formula  space group  system  theory  result
rhombohedral CdI2  R-3m  two-dimensional crystal, 4L  r²SCAN+D3(BJ)-ATM  ionization potential 6.61 eV
tetragonal Cs3TlCd2Ti2O8  P-4  -  HSE06 hybrid DFT  calculated E_g 4.09 eV